Calculated properties

compound & space group & theory & bulk elastic modulus [GPa] \\
\hline
Mg2PdSn2 & I41/amd & r²SCAN & 71 \\